Computed values

HISS predicts that S on Si's site near the interface of pseudomorphic Si0.75Ge0.25 on Si(001) (3.3 Å into the Si0.75Ge0.25 from interface 1) (remark: one site in one model; shallow levels aren't counted) has a thermodynamically stable charge state for E_F at the Si₀.₇₅Ge₀.₂₅ valence band maximum of 2 e and a lowest-energy charge state with the Fermi level at the Si₀.₇₅Ge₀.₂₅ CBM of 0.00 e.